Calculated properties

compound	symmetry	case	functional	remark	min eig(Pij), elastic dipole tensor, q = +1, EF − E_VBM = 0 (positive for expansion) [eV]	second-largest principal value of the elastic dipole tensor Pij at q = +1 with the Fermi level at the valence band edge (positive sign for expansion) [eV]	largest elastic dipole eigenvalue at charge +1, Fermi energy at the valence-band maximum (positive if the lattice expands) [eV]
4H-carborundum	P6₃mc, hexagonal	Oᵢ, ground-state configuration in each charge state	DD-r2SCAN	not checked against measurements	6.2	9.6	28.1